Ca1 Cu1 Si1 (P63/mmc), (0001) slab by r2SCAN → surface energy 1.30 J/m²
In1 Li3 Rb2 S4 (Ibam) by r2SCAN → net magnetic moment 0.00 μB per atom
Al1 Ga1 S3 (P-3m1) by HSE06 → theoretical least direct gap 2.75 eV
Al1 Ge1 Se1 (P-3m1), (0001) slab by band alignment in G0W0 (on r²SCAN's bands) → ionisation energy by G0W0 5.20 eV, electron affinity by G0W0 at the most stable face 3.37 eV
Be-doped GaSe (10^18 cm⁻³) grown at 600 °C with an anion share of 1 by VASP (PBEsol) → log10 of the holes per cm³ 17.54, log10 of the compensating charge per cm³ 14.95, log10 of the solubility per cm³ 17.17, supersaturation 0.174 eV
Ba1 Cu4 Se3 (P4/mmm) by HSE06 → theoretical least direct gap 0.89 eV
RhSnTe2 (R-3m) by BEEF-vdW → density 7.53 g/cm³, states at Fermi level 0.68 per eV per atom
C1 O2 W2 (P-6m2), (0001) slab by r2SCAN → surface energy 10.27 J/m²
As1 Nb1 Ru1 (F-43m) by r2SCAN → density 8.54 g/cm³, cohesive energy 5.80 eV/atom
ScIr (B2) at Ir richness 0.67 by PBE → mean surface energy 1.65 J/m², mean work function 2.96 eV
Mn2B (I4/mcm), (211) surface by PBE → surface energy 3.02 J/m²
NaNbB2O6 (Cc) by HSE06 → theoretical least direct gap 4.96 eV